{"formula": "Th₂N₂ClF", "sg": "P4/nmm, no. 129", "case": "temperature: 300", "xc": "Boltzmann equation in r2SCAN", "mean lattice thermal conductivity at 300 K by the Boltzmann equation in r2SCAN [W/(m K)]": 5.85}
{"formula": "lithium peroxide", "sg": "Pnma, no. 62", "xc": "r2SCAN, of the electrons alone, at long wavelengths", "refractive index": 1.655, "birefringence": 0.308}
{"formula": "YOF", "sg": "P-3m1", "xc": "r2SCAN+D4", "density [g/cm³]": 4.98, "energy above competing phases [meV/atom]": 65, "lab value": "YOF (rhombohedral, R-3m): density 5.23 g/cm³ (powder, X-ray density, X-ray diffraction)"}
{"formula": "Th₄Os₃", "sg": "I-43d, no. 220", "xc": "PBEsol, at 300 K with vibrations", "volume at 300 K with vibrations by PBEsol [Å³ per atom]": 24.02}
{"formula": "Rb₂CuRhCl₆", "sg": "P-3m1, no. 164", "xc": "r2SCAN+rVV10", "lowest optical vibration at Γ [cm⁻¹]": 55, "highest vibration at Γ, with the longitudinal shift [cm⁻¹]": 322}
{"formula": "RbGeBrCl₂", "sg": "P2₁/m, no. 11", "xc": "r2SCAN+rVV10", "density [g/cm³]": 3.34, "cohesive energy [eV/atom]": 3.25}
{"formula": "ordered Na₀.₅Li₁.₅PdH₃", "sg": "Pmm2, no. 25", "xc": "r²SCAN", "volume [Å³ per atom]": 10}
{"formula": "NaLi2(NO3)3", "sg": "C2/c", "xc": "r²SCAN", "net magnetic moment [μB per atom]": 0.0}